With r2SCAN meta-GGA, we obtain for silicon on the zinc site in cubic zinc telluride (neutral, Si relaxed off-center, resembling a vacancy-interstitial pair) a Si–Te distance for the 3 nearest Te atoms among the neighbors of Si and of its initial site of 2.68 Å, a longitudinal force constant between Si and each of the 3 nearest Te atoms neighboring it or its starting site of 3.8 eV/Å², a Si–Zn distance for the 3 nearest Zn atoms among the neighbors of Si and of its initial site of 3.11 Å, a longitudinal force constant between Si and each of the 3 nearest Zn atoms neighboring it or its starting site of 0.6 eV/Å², a d(Si–Te) for the 4th closest Te atom among the neighbours of Si and of its initial site of 4.25 Å and a longitudinal spring constant between silicon and its 4th nearest tellurium atom among the neighbors of its relaxed and initial positions of 0.1 eV/Å².